r2SCAN meta-GGA gives cubic ordered Zn₀.₇₅Cd₀.₂₅Te (space group P4̄3m) (remark: doubtful: it includes the strain energy of another functional's geometry) an energy of mixing from ZnTe and CdTe in the F-43m structure of 10.88 meV/atom.
PET-MAD-S 1.6 (machine-learned potential) predicts that cubic ordered Zn₀.₂₅Cd₀.₇₅Te (space group P4̄3m) has an energy of mixing from ZnTe and CdTe in the F-43m structure of 5.319 meV/atom.